Calculated properties

GGA-PBEsol predicts that monoclinic TaVH [Cm] (biaxially strained by -2% in the (001) plane) has a first-shell H bond distance (max.) of 1.924 Å and an out-of-plane strain ε⊥ for the (001) orientation of 2.617 %. GGA-PBE gives goethite (HFeO2) [Pnma] (+3% biaxial strain in the (010) plane) a first-shell H bond distance (max.) of 0.985 Å and an out-of-plane strain ε⊥ for the (010) orientation of -1.321 %.